{"compound": "V2MoRu", "space_group": "Fm-3m", "method": "vdW-DF2", "mean atomic volume [A^3/atom]": 15}
{"compound": "Hg₄SeS₃", "space_group": "No. 38", "method": "PET-OMat-S (machine-learned potential)", "mean atomic volume [A^3/atom]": 29}
{"compound": "Cd4Pb2Se5Te", "space_group": "P3m1", "system": "at 0.5 GPa", "method": "SevenNet-0 (machine-learned potential)", "mean atomic volume [A^3/atom]": 34}
{"compound": "Ga₅AlSb₅As", "space_group": "No. 156", "method": "PBEsol+D3", "mean atomic volume [A^3/atom]": 27}